Crystal  Space group  Case  Method  Remark  Result
triclinic Hf9N10H2  P-1  -  DFT (r2SCAN)  -  E_form -1.62 eV per atom
Hg10TiGe4Te20  I-4  -  r2SCAN+rVV10  -  mass per unit volume 7.10 g cm⁻³; energy above the convex hull of competing phases 28 meV per atom; atomisation energy per atom 2.41 eV per atom
orthorhombic CuYO3  Pnma  -  r2SCAN+U  -  net magnetic moment μ 0.00 μ_B/atom
RbSiTe2  Fmm2  -  DFT (r2SCAN)  -  E_form -0.61 eV per atom
trigonal Sn10Au4Pd11IrSb6  P-3m1  -  DFT (LDA)  -  net magnetic moment μ 0.00 μ_B/atom
MnGa2  P-1  -  DFT (r2SCAN)  -  largest site-resolved magnetic moment 3.47 μ_B; μ0M 0.00 T; magnitude of the spin polarization at the Fermi level 0.00 %; FM stabilisation energy against the most favourable competing order -178 meV per magnetic atom
Ta9W  Cmmm  -  r2SCAN+rVV10  -  K0 218 GPa
orthorhombic PtRbCs3Te  Pmn21  -  hybrid DFT (HSE06)  -  calculated Eg^dir 2.67 eV
tetragonal NiCu2Ge  P4/mmm  -  DFT (r2SCAN)  -  shear modulus G 56.9 GPa; Young's modulus 153 GPa
rhombohedral Bi5Pt5Y3  R3m  -  r2SCAN+rVV10  -  mean atomic volume 24.1 Å3/atom
orthorhombic LiZnGeO5B  Pbam  -  DFT (r2SCAN)  -  net magnetic moment μ 0.00 μ_B/atom
tetragonal SnCaTe2  I41/amd  -  the study of doping limits (r2SCAN+rVV10, against HSE06's band edges)  -  p-type doping limit relative to the valence band maximum -0.57 eV; n-type doping limit below the conduction band minimum 0.61 eV
Ac2SnO  Cmcm  (150) surface  DFT (r2SCAN)  -  WF 2.73 eV
monoclinic Tl2Si2O7  C2/m  -  hybrid DFT (HSE06)  -  calculated band gap 2.66 eV
rhombohedral Zr3EuC2N2  R-3m  -  DFT (r2SCAN)  -  shear modulus G 150 GPa; Young's modulus 362 GPa
rhombohedral Zr4Y3O12F  R3  H in an interstitial position (H_{i})  the study of a defect (r2SCAN, against HSE06's band edges)  -  E_f(defect) at EF = (EV + EC)/2 for the most favorable chemical potentials 0.96 eV
hexagonal HfErN2  P63/mmc  -  DFT (r2SCAN)  -  mean atomic volume 12.6 Å3/atom
trigonal Ge4Te5(0001) surface  P-3m1  -  r2SCAN+rVV10  -  WF 4.90 eV
tetragonal ordered Mg0.6Hg0.4Se  I-4m2  -  hybrid DFT (HSE06)  -  calculated band gap 1.45 eV
KZr2Se4  P21/m  -  r2SCAN+rVV10  -  mean atomic volume 28.5 Å3/atom
cubic PdMgSe(311) surface  F-43m  -  DFT (r2SCAN)  perhaps lowered by a distortion  specific surface energy 0.51 J m⁻²
monoclinic AlBiSr2O6  P21/c  -  DFT (r2SCAN)  -  calculated band gap 1.52 eV
orthorhombic CdK2O2  Pbcn  -  hybrid DFT (HSE06)  -  calculated Eg^dir 2.78 eV
NaBa12Ag6  Im-3  (100) surface  DFT (r2SCAN)  -  specific surface energy 0.39 J m⁻²
YIr3  Pm-3m  -  DFT (r2SCAN)  -  E_form -0.43 eV per atom
tetragonal ordered CuGa0.5Al0.5Se2  I-4  -  DFT (r2SCAN)  -  E_form -0.67 eV per atom
triclinic Pd3Se8  P1  -  DFT (r2SCAN)  -  mass per unit volume 5.50 g cm⁻³; energy above the convex hull of competing phases 9 meV per atom; atomisation energy per atom 3.21 eV per atom
tetragonal AlTaO4 (aluminum tantalate)  I41md  -  DFT (LDA)  -  calculated Eg^dir 2.59 eV
tetragonal Pt3Ba3Li3Cs  P4/nmm  -  r2SCAN+rVV10  -  mean atomic volume 30.6 Å3/atom
NaLi5Au3Sn3  P3m1  -  r2SCAN+rVV10  -  K0 53 GPa
monoclinic Sn17Ti5Bi2O48  C2  -  r2SCANh  -  E_form -2.06 eV per atom
tetragonal BeS2O7  P-421m  -  r2SCAN+rVV10  -  exfoliation energy (E_exf) 13.3 meV Å⁻²; exfoliation energy E_exf (dispersion term omitted) 2.9 meV Å⁻²